First-principles data

compound; system; theory; remark; result
otherwise hydrogen-terminated Si(001) 2x1 surface with rebonded SB-type steps; reaction AsH2C(CH3)3(g) → AsHC(CH3)3* + H* (dissociative adsorption) at the two atoms of the upper terrace's last dimer (bare Si and bare Si), slab model with a 4.73 nm² lateral cell; r²SCAN+rVV10; not checked against measurements; "E_ads of the unreacted molecule (negative = bound) -1.18 eV; energy of reaction, from isolated reactants to product -2.59 eV"
F/α-cristobalite SiO2(101) at a coverage of 4.9 nm⁻²; "etch step (*O)SiF3 + H2O(g) → *OH + SiF3(OH)(g) (H2O breaking the last Si-O back bond; once the site has reacted with 2 HF), simulation box with 1.63 nm² in-plane area"; HSE06-D3(BJ)//r²SCAN+rVV10 with a ωB97M-V cluster correction; not checked against measurements; "adsorption energy ΔE_ads of the unreacted species (more negative = more strongly bound) -0.51 eV; reaction energy ΔE_r (free reactants → free products) 0.24 eV; energy of reaction from infinitely separated reactants to surface-bound products prior to desorption -0.36 eV; desorption energy E_des of the volatile product 0.60 eV"